First-principles data

rhombohedral La2IrAg (space group R-3m, No. 166), (11-20)-oriented surface, 6.3 Å thick by HSE06 (remark: doubtful: it includes the strain energy of another functional's geometry) => surface formation energy 0.9 J m⁻²
tetragonal BaNaSF (space group P4/nmm, No. 129) by HSE06 => lattice constant a 4.309 angstrom, unit-cell parameter c 9.735 angstrom, ρ 3.883 g/cm3, average distance from each atom to its closest neighbor 2.703 angstrom, mean interatomic distance between sulfur and its 4 nearest neighbouring atoms 2.766 angstrom
monoclinic Hf2Zr2N3 (space group C2/m, No. 12) by OFR2 => calculated band-gap energy 0.0 eV
rhombohedral ZnNbF6 (space group R-3, No. 148) by r2SCAN => lattice constant a 5.121 angstrom, unit-cell parameter c 14.16 angstrom, ρ 4.218 g/cm3, average distance from each atom to its closest neighbor 1.987 angstrom, shortest interatomic contact 1.982 angstrom
SrZn2P2 (space group P-3m1), (11-20) surface, 4.0 Å film by HSE06 => electron affinity χ 2.3 eV
orthorhombic MgPd2As (space group Cmcm, No. 63), (100)-oriented surface, 8.3 Å thick by mBEEF (remark: doubtful: it includes the strain energy of another functional's geometry) => surface formation energy 0.9 J m⁻²
monoclinic MgZn7S5Te3 (space group Cm, No. 8), mercury atom occupying a zinc lattice site (Hg_Zn) (site 4 of 7), 1-in-14 replacement by HSE06 => ΔE_sub 1.3 eV
tetragonal Mg7CuO8 (space group P4/mmm, No. 123), neutral magnesium antisite on the copper site (Mg_Cu), pure-element reservoirs, 64-atom supercell by HSE06 (remark: doubtful: it includes the strain energy of another functional's geometry) => formation energy -5.2 eV
Rb2NiAs2 (space group Cmcm), (100) surface, 6.8 Å film by r2SCAN => electron affinity χ 1.1 eV
D024 TiPt3 (space group P6_3/mmc, No. 194), molybdenum atom occupying a titanium lattice site (Mo_Ti) (site 1 of 2), 1-in-8 replacement by PBEsol => electronic DOS in a window of about ±0.4 eV centered on the Fermi energy 0.635 states/eV per atom
rhombohedral TaWS4 (space group R3m, No. 160), neutral tantalum-site vacancy (V_Ta), pure-element reservoirs, 24-atom supercell by rVV10 => formation energy 4.9 eV
Hf4ZnInN2 (space group P-6m2), neutral Hf-on-Zn antisite, 32-atom cell by PBEsol => electronic DOS in a window of about ±0.4 eV centered on the Fermi energy 0.449 states/eV per atom
tetragonal GaBSi4P2 (space group I-4, No. 82) by r2SCAN => harmonic mean of the directional hole effective masses 0.238 m0, Voigt–Reuss–Hill shear modulus 80.44 GPa, VRH Young's modulus 191.5 GPa, excess enthalpy over a mechanical mixture of I-42d BSi2P and I-42d GaSi2P 60.90 meV per atom, ν (Hill average) 0.191, Vickers hardness (empirical model) 12.15 GPa
tetragonal BaCoAuP (space group P4/nmm, No. 129) by PBEsol (remark: without LO-TO splitting) => maximum zone-center phonon frequency (no LO-TO splitting) 367 cm-1
orthorhombic NbSn2 (space group Fddd, No. 70) by PBEsol => Debye temperature (elastic) 296.9 K
hexagonal Ti3Ir2Ge3 (space group P-62m, No. 189), aluminum atom occupying a germanium lattice site (Al_Ge), 1-in-9 replacement by MACE-MPA-0 (machine-learned potential) => ΔE_sub -0.1 eV